DFT results

## N substituting for Ge near the interface between GeO2 and Ge(001), 4.0 Å on the germanium side of interface no. 1
HISS results
remark: one site in one model; shallow levels aren't counted
stable charge with the Fermi level at the VBM of Ge: 0.00 e
stable charge with the Fermi level at the CBM of Ge: -1 e